Calculated properties

* rhombohedral MgCdZn2Te4 [R3m], (11-20) face, 11.0 Å film: PET-OMat-S (machine-learned potential) specific surface energy 0.22 J m⁻²
* Ta8Au [I4/mmm], (001) surface, 3.4 Å film: DFT-PBEsol DOS near E_F (about ±0.2 eV) 1.442 states/eV per atom
* tetragonal MgPdGa [I4mm]: MACE-MPA-0 (machine-learned potential) atomic volume 16.3 Å3/atom
* In4AlP3Sb2 [I-4m2], Ti substituting for In (next to 4 P), 1 in 12: DFT-HSE06 energy of substitution -0.40 eV
* orthorhombic MgPt2AlGa [Fmm2]: BEEF-vdW (remark: doubtful: it includes the strain energy of another functional's geometry) energy relative to the composition-weighted average of MgPt2Ga2 and MgPt2Al2 in their Pmmn forms -0.645 meV per atom
* B1 HfC, Cd-for-Hf substitution (Cd(Hf)), 1 in 16: DFT-PBEsol DOS near E_F (about ±0.4 eV) 0.224 states/eV per atom
* orthorhombic CoZnSn [Ama2]: DFT-PBEsol lowest optical-branch frequency at the BZ center (negative for an imaginary mode) 89.86 cm-1
* trigonal HfSn2S6 [P-3m1], Br-for-S substitution (Br(S)) (site 1 of 3), 1 in 24: r2SCAN+D3(BJ) calculated maximum gap around the Fermi energy 1.239 eV, calculated E_LUMO − E_HOMO 0.000 eV
* monoclinic Sn5Ge7 [P2], neutral Ge vacancy defect (v(Ge)) (site 4 of 4), 24-atom cell: DFT-HSE06 DOS near E_F (about ±0.4 eV) 0.196 states/eV per atom
* trigonal CsScCdBr6 [P312], (11-20) face, 10.5 Å film: DFT-PBEsol CBM depth below vacuum 3.96 eV
* thortveitite (Sc2Si2O7), In-for-Si substitution (In(Si)), 1 in 8: r2SCAN+D3(BJ) total spin moment m_s of the cell 1 μB, maximum local spin moment 0.181 μB
* trigonal MgCuSi [P31m], neutral Si vacancy defect (v(Si)) (next to 6 Cu and 3 Mg), 27-atom cell, from the pure elements: DFT-PBEsol formation enthalpy 0.44 eV
* trigonal Ba2Ag [P-3m1], (10-10) face, 8.2 Å film: SevenNet-l3i5 (machine-learned potential) specific surface energy 0.19 J m⁻²
* hexagonal La3CoAl3Sn2 [P-62m], (10-10) face, 6.4 Å film: DFT-r2SCAN specific surface energy 0.89 J m⁻²
* tetragonal Y2CdMgAs2O2 [P-4m2]: DFT-HSE06 conduction-band effective mass 1.13 m_0
* monoclinic Y2HfZrN4 [P2/m], neutral antisite Hf on the Zr sublattice (Hf(Zr)), 64-atom cell, from the pure elements: SevenNet-l3i5 (machine-learned potential) formation enthalpy -0.24 eV